## orthorhombic Sc₂MgAl₅ (space group Amm2, #38)
r2SCAN meta-GGA results
E_f: -0.4 eV/atom

## hexagonal SnTaS₂ (space group P6̄m2, #187)
r2SCAN meta-GGA results
E_f: -0.9 eV/atom

## orthorhombic Y₂RhPt₅ (space group Pbam, #55)
r2SCAN meta-GGA results
E_f: -1.0 eV/atom

## tetragonal Sr₂Cu₃O₄I₂ (space group I4/mmm, #139)
r2SCAN+U results
E_f: -1.6 eV/atom

## monoclinic NaSnBrF₂ (space group P2₁/m, #11)
r2SCAN meta-GGA results
E_f: -2.2 eV/atom

## orthorhombic CuTa₂Se₅ (space group Cmcm, #63)
r2SCAN+rVV10 results
E_f: -0.7 eV/atom

## monoclinic CsRbGeTe₃ (space group C2/m, #12)
r2SCAN+rVV10 results
E_f: -0.8 eV/atom

## tetragonal Hf₂TiPt₄Sb₄ (space group I4̄2m, #121)
r2SCAN meta-GGA results
E_f: -0.9 eV/atom

## monoclinic Cr₃Nb₅Se₂₀ (space group Pm, #6)
r2SCAN+rVV10 results
E_f: -0.8 eV/atom

## monoclinic BaPbO₂ (space group P2₁/c, #14)
r2SCAN meta-GGA results
E_f: -2.1 eV/atom

## orthorhombic Na₂CuScF₇ (space group Pnma, #62)
r2SCAN meta-GGA results
E_f: -3.1 eV/atom

## PtZnGe (space group P4/nmm)
r2SCAN meta-GGA results
E_f: -0.3 eV/atom

## orthorhombic Sc₃PSe₂ (space group Immm, #71)
r2SCAN meta-GGA results
E_f: -1.8 eV/atom

## tetragonal Ba₂Ca₈Mg (space group P4/mmm, #123)
r2SCAN meta-GGA results
E_f: 0.1 eV/atom

## monoclinic CaTi₄O₈ (space group C2/m, #12)
r2SCAN+U results
E_f: -3.2 eV/atom

## orthorhombic Mo₂RuB₂ (space group Pnnm, #58)
r2SCAN meta-GGA results
E_f: -0.4 eV/atom

## Ag3PbBr2F6 (space group C2/m)
r2SCAN meta-GGA results
E_f: -1.4 eV/atom

## orthorhombic La₂Ag₅Al₅ (space group Pmmm, #47)
r2SCAN meta-GGA results
E_f: -0.4 eV/atom

## trigonal RbCdAsCl₆ (space group P312, #149)
r2SCAN+rVV10 results
E_f: -1.4 eV/atom

## orthorhombic Sc₄GaS₂ (space group Cmcm, #63)
r2SCAN meta-GGA results
E_f: -1.5 eV/atom

## tetragonal KNa₂IrO₄ (space group I4̄, #82)
r2SCAN meta-GGA results
E_f: -1.3 eV/atom

## orthorhombic SrCr₂O₄ (space group Pnma, #62)
r2SCAN+U results
E_f: -2.6 eV/atom

## orthorhombic ZrTiRu (space group Cmcm, #63)
r2SCAN meta-GGA results
E_f: -0.5 eV/atom

## monoclinic Ca₃Ag₇Zn₄ (space group C2/m, #12)
r2SCAN meta-GGA results
E_f: -0.2 eV/atom

## tetragonal zirconium diarsenide (space group P4/nmm, #129)
r2SCAN meta-GGA results
E_f: -0.9 eV/atom

## Ca2InSi (space group P21/m)
r2SCAN meta-GGA results
E_f: -0.5 eV/atom

## rhombohedral Na₃PtSc₃O₈ (space group R3̄m, #166)
r2SCAN meta-GGA results
E_f: -2.6 eV/atom

## monoclinic Sc₆Ge₂SiSe₃ (space group C2/m, #12)
r2SCAN meta-GGA results
E_f: -1.4 eV/atom

## orthorhombic HfCu₂Zn₁₀ (space group Fmmm, #69)
r2SCAN meta-GGA results
E_f: -0.1 eV/atom

## orthorhombic C₆H₅BrN₂O₂ (space group Pna2₁, #33)
r2SCAN+rVV10 results
E_f: -0.1 eV/atom

## VCr2Mn (space group I4/mmm)
r2SCAN meta-GGA results
E_f: -0.1 eV/atom

## triclinic RbVH₂Cl₈ (space group P1̄, #2)
r2SCAN+rVV10 results
E_f: -1.2 eV/atom